## •N≡Ga3 dangling bond with an added Cl, near the interface of Si3N4 on polar-face Al0.25Ga0.75N, at a depth of 1.0 Å in Al0.25Ga0.75N, measured from interface 2 between its N face (000-1) and Si3N4
r²SCAN results
remark: one site in one model; the site was built around H, so may be tight; a lower structure may be missing; the passivant doesn't stay bonded at the defect; the defect moves or rebonds away from this site; not checked against measurements
ΔE_rxn for passivation at E_F = (E_C + E_V)/2 of Al0.25Ga0.75N (molecular Cl2 reservoir, negative = exothermic): 1.15 eV
passivation reaction energy (negative if exothermic) from HCl, releasing 1/2 H2, Fermi level at mid-gap of Al0.25Ga0.75N: 2.12 eV